compound  symmetry  system  theory  remark  result
beta-Si3N4  P63/m  B on Si's site next to a vacancy of N, charge +1, spin 1/2, on the N site with 3 Si at a mean 1.73 Å, about Cs symmetry, nucleus: N with 3 Si at 1.73 to 1.75 Å, 3.36 Å from the atom with the most spin, mean of 2 alike  DD-PBE0 on HSE06 geometries  this charge is never the stable one  isotropic hyperfine parameter A_iso of ¹⁴N 1.10 MHz; dipolar hyperfine coupling T of ¹⁴N (A∥ = A_iso + 2T) 0.94 MHz; ¹⁴N NQCC -2.00 MHz; Voronoi spin population of the atom 0.023 electrons
aluminum nitride  -  pair made of a C substitutional on N and a N-site vacancy, charge -1, spin 1/2, about Cs symmetry, nucleus: N with 4 Al at 1.87 to 1.89 Å, 4.49 Å from the atom with the most spin  r²SCAN on HSE06 geometries  in a test radical the isotropic part was over 25% off the all-electron value  isotropic hyperfine parameter A_iso of ¹⁴N 27.0 MHz; dipolar hyperfine coupling T of ¹⁴N (A∥ = A_iso + 2T) 2.56 MHz
monoclinic hafnium oxide  -  pair made of a N substitutional on O and a N substitutional on O, charge +2, spin 1, on the O site with 3 Hf at a mean 2.08 Å and the O site with 3 Hf at a mean 2.08 Å, about C1 symmetry, nucleus: N with 1 N at 1.27 Å and 2 Hf at 2.22 to 2.26 Å, part of the defect and with the most spin  DD-PBE0 on HSE06 geometries  -  isotropic hyperfine parameter A_iso of ¹⁴N 12.8 MHz; dipolar hyperfine coupling T of ¹⁴N (A∥ = A_iso + 2T) -11.5 MHz; Voronoi spin population of the atom 0.858 electrons
Si2N2O  Cmc21  vacancy of N next to a vacancy of Si, charge +1, spin 1, about C1 symmetry, nucleus: N with 1 N at 1.40 Å and 2 Si at 1.82 to 1.95 Å, 5.05 Å from the atom with the most spin  hybrid DFT (HSE06)  -  isotropic hyperfine parameter A_iso of ¹⁴N 10.9 MHz; dipolar hyperfine coupling T of ¹⁴N (A∥ = A_iso + 2T) 12.4 MHz; Voronoi spin population of the atom 0.468 electrons; N_s↑ − N_s↓ in the atom's PAW sphere 0.014 electrons; net p-electron spin within the atom's projector augmented-wave sphere 0.311 electrons
sapphire (alumina)  -  pair made of a N substitutional on O and a N substitutional on O, charge -1, spin 1/2, about C1 symmetry, nucleus: N with 4 Al at 1.84 to 1.99 Å, part of the defect, 2.61 Å from the atom with the most spin  hybrid DFT (HSE06)  -  isotropic hyperfine parameter A_iso of ¹⁴N 18.6 MHz; dipolar hyperfine coupling T of ¹⁴N (A∥ = A_iso + 2T) 13.2 MHz; ¹⁴N NQCC 2.27 MHz; quadrupolar asymmetry parameter η_Q 0.31; Voronoi spin population of the atom 0.254 electrons; N_s↑ − N_s↓ in the atom's PAW sphere 0.010 electrons
hexagonal boron nitride  -  pair made of a N-site vacancy and an interstitial H atom, at the measured lattice, charge +1, spin 1/2, about Cs symmetry, nucleus: N with 3 B at 1.39 to 1.47 Å, 1.39 Å from the atom with the most spin, mean of 2 alike  PBEsol on HSE06 geometries  this charge is never the stable one  isotropic hyperfine parameter A_iso of ¹⁴N 8.03 MHz; dipolar hyperfine coupling T of ¹⁴N (A∥ = A_iso + 2T) 1.95 MHz; ¹⁴N NQCC 0.32 MHz; Voronoi spin population of the atom 0.024 electrons
gallium nitride  -  Fe substitutional on Ga, charge 0, spin 5/2, about C3v symmetry, nucleus: N with 3 Ga at 1.94 to 1.95 Å and 1 Fe at 1.96 Å, 1.96 Å from the atom with the most spin, mean of 3 alike  r²SCAN on HSE06 geometries  in a test radical the isotropic part was over 25% off the all-electron value  isotropic hyperfine parameter A_iso of ¹⁴N 6.00 MHz; dipolar hyperfine coupling T of ¹⁴N (A∥ = A_iso + 2T) 1.05 MHz
alpha-quartz silica  P3221  pair made of a Mg substitutional on Si and a N substitutional on O, charge -1, spin 1, about C1 symmetry, nucleus: N with 1 Si at 1.76 Å and 1 Mg at 2.12 Å, part of the defect and with the most spin  hybrid DFT (HSE06)  -  isotropic hyperfine parameter A_iso of ¹⁴N 16.4 MHz; dipolar hyperfine coupling T of ¹⁴N (A∥ = A_iso + 2T) -22.0 MHz; ¹⁴N NQCC -5.57 MHz; quadrupolar asymmetry parameter η_Q 0.01; Voronoi spin population of the atom 1.815 electrons; N_s↑ − N_s↓ in the atom's PAW sphere 0.035 electrons
4H-silicon carbide  P63mc  interstitial N atom, 4H polytype, charge +2, spin 1/2, about Cs symmetry, nucleus: N with 1 C at 1.27 Å and 2 Si at 1.84 Å, part of the defect and with the most spin  hybrid DFT (HSE06)  -  isotropic hyperfine parameter A_iso of ¹⁴N 21.3 MHz; dipolar hyperfine coupling T of ¹⁴N (A∥ = A_iso + 2T) 26.9 MHz; ¹⁴N NQCC 1.72 MHz; quadrupolar asymmetry parameter η_Q 0.35; Voronoi spin population of the atom 0.470 electrons; N_s↑ − N_s↓ in the atom's PAW sphere 0.013 electrons
bixbyite indium oxide  -  interstitial N atom, charge +1, spin 1, about C1 symmetry, nucleus: N with 1 O at 1.25 Å and 3 In at 2.25 to 2.42 Å, part of the defect and with the most spin  r²SCAN on HSE06 geometries  in a test radical the isotropic part was over 25% off the all-electron value  isotropic hyperfine parameter A_iso of ¹⁴N 31.8 MHz; dipolar hyperfine coupling T of ¹⁴N (A∥ = A_iso + 2T) -16.1 MHz